β-indium monoselenide by rev-vdW-DF2 → average volume per atom 30.0 Å³/atom
Pt₂BP₇F₂₄ in R3m, (0001)-oriented surface by r2SCAN+rVV10 → surface energy per unit area 0.10 J m⁻²
Nb₁₂Sn₇O₄₄ in P1̄, (101̄)-oriented surface by r²SCAN → surface energy per unit area 1.20 J m⁻²
NbMg₂Na₃O₆ in C2/m by r²SCAN → mass per unit volume 3.90 g/cc, energy above the convex hull of competing phases 18 meV/atom, energy of cohesion 5.11 eV atom⁻¹
Mn3Co2Te in Cmcm by r²SCAN → mass per unit volume 7.54 g/cc, energy above the convex hull of competing phases 159 meV/atom, energy of cohesion 3.74 eV atom⁻¹, density of states at the Fermi energy 0.28 per eV per atom
Sc₁₆HgSr₇Se₃₂ in C2/m by HSEsol → ΔE_f -1.97 eV atom⁻¹
Sr₂OF₂ in P3̄m1 by r²SCAN → shear modulus G 35 GPa, modulus of elasticity 92 GPa
V₁₃S₂₄ in C2/m by r²SCAN → Wulff-averaged surface energy 0.14 J m⁻², fraction of the Wulff shape covered by the predominant {hkl} family 60 %, flatness of the minimum-surface-energy crystal shape 2.48, Wulff shape elongation 1.47, energy of formation of a 5 nm nanocrystal -1.022 eV atom⁻¹
CuLu₃SiS₇ in P6₃ by r²SCAN → average volume per atom 19.4 Å³/atom
Hf₂KN₃ in I4/mmm, species: K N2, start: crystal by r²SCAN (remark: the crystal is unstable) → mean energy to give off all its K as a solid 0.86 eV per K atom, N₂ removal energy averaged over the entire N₂ content 6.40 eV per molecule
GaHg₂CuTe₄ in I4̄2m by r2SCAN+rVV10 → B_0 49 GPa
Sr7GeN6 in Pbcn by r²SCAN → shear modulus G 42 GPa, modulus of elasticity 105 GPa
Zn₃Hg₃Se₄S₂ in Fdd2, (100)-oriented surface by r2SCAN+rVV10 → surface energy per unit area 0.44 J m⁻²
RuSc₅S₄ in I4/m by r²SCAN → mass per unit volume 4.08 g/cc, energy above the convex hull of competing phases 133 meV/atom, energy of cohesion 5.50 eV atom⁻¹, density of states at the Fermi energy 0.63 per eV per atom
RuSrSi in P2₁3 by r²SCAN → mass per unit volume 5.30 g/cc, energy above the convex hull of competing phases 274 meV/atom, energy of cohesion 4.63 eV atom⁻¹, density of states at the Fermi energy 0.38 per eV per atom
Y10O9(O2)6 in P1 by r2SCAN+rVV10 → fraction of the Wulff shape covered by the predominant {hkl} family 28 %
wurtzite beryllium oxide in P6₃mc by HSE06 → calculated minimum direct band gap 9.58 eV; vs measured: band gap = 10.59 eV (wurtzite)
GeTeSe in I2₁2₁2₁ by r2SCAN+rVV10 → ΔE_f -0.15 eV atom⁻¹
Al₂MgSiN₄ in I4̄2m, (102)-oriented surface by r²SCAN → surface energy per unit area 2.41 J m⁻²
Ir₂NiCo₃ in C2/m by r²SCAN → mass per unit volume 14.11 g/cc, energy above the convex hull of competing phases 33 meV/atom, energy of cohesion 5.51 eV atom⁻¹, density of states at the Fermi energy 0.85 per eV per atom
BeNi₂B₃ in Cmcm, hydrogen interstitial (Hᵢ) by r²SCAN → binding energy of an extra hydrogen atom to the host lattice -1.25 eV, relaxation volume Ω_rel of an interstitial hydrogen atom 5.1 Å³, total magnetic moment of the cell with one extra H atom relative to the pristine cell 0.00 Bohr magnetons
PtMn₄B₄ in Immm by r²SCAN → highest magnetic moment on any atom 3.07 Bohr magnetons, net magnetization 0.00 T, spin polarization ratio at the Fermi energy (absolute value) 0.00 %, energy gain of the FM state over the most stable alternative spin configuration -55 meV per magnetic atom
CsSnGeSiP3 in C2/m by r2SCAN+rVV10 → ΔE_f -0.30 eV atom⁻¹
Au3Ta7O19 in P63/m by HSE06 → average volume per atom 12.1 Å³/atom
Ba5Sc2NbO9Br2 in P4mm by r2SCAN+rVV10 → Wulff shape elongation 1, flatness of the minimum-surface-energy crystal shape 4.24, fraction of the Wulff shape covered by the predominant {hkl} family 70 %, Wulff-averaged surface energy 0.44 J m⁻², energy of formation of a 5 nm nanocrystal -3.127 eV atom⁻¹, sphericity Ψ of the equilibrium particle shape 0.64
TlNiAlBr6 in P-1 by HSE06 → calculated minimum direct band gap 3.64 eV, calculated E_g^SOC 3.04 eV
Sc₂Te₂Se in Fddd, copper interstitial (Cuᵢ) by r2SCAN+rVV10 (remark: in a cell of 20 atoms, may include the filling of a band) → binding energy of an extra copper atom to the host lattice -0.76 eV
Na4Lu3In(P2S6)4 in R3 by r²SCAN → r2SCAN electronic dielectric constant 4.90
TiMoAl6 in Cmmm, (110) surface by r²SCAN → CO adsorption energy (r2SCAN) -2.22 eV
Zr₄Se₅ in I4/m, (001)-oriented surface by r²SCAN → r2SCAN E_ads(H₂, molecular) -0.19 eV
Zr2NiSi4SbTe in P4mm by r²SCAN → mass per unit volume 5.92 g/cc, energy above the convex hull of competing phases 11 meV/atom, energy of cohesion 5.03 eV atom⁻¹, density of states at the Fermi energy 0.20 per eV per atom
Ta₂TiO₇ in Ima2 by r²SCAN → mass per unit volume 7.50 g/cc, energy above the convex hull of competing phases 37 meV/atom, energy of cohesion 7.17 eV atom⁻¹